Simulation summary

r2SCAN meta-GGA gives hafnium lead carbide MAX phase a resistivity at 300 K of 16.5 μΩ cm.

DFT (PBEsol) gives Hf2ZrC3 (space group P-3m1, no. 164) a resistivity at 300 K of 14.5 μΩ cm.